When an In atom (bonded to 6 O at 2.09 to 2.41 Å) in low-density a-InGaZnO4 model with ρ = 5.53 g·cm⁻³ (non-defective cell, melt-quench realization 2) is calculated with HSE06 on r2SCAN geometries (remark: such values missed their lab check, which had only other elements; a learned potential made the glass), the C_Q(¹¹⁵In) is 54 MHz.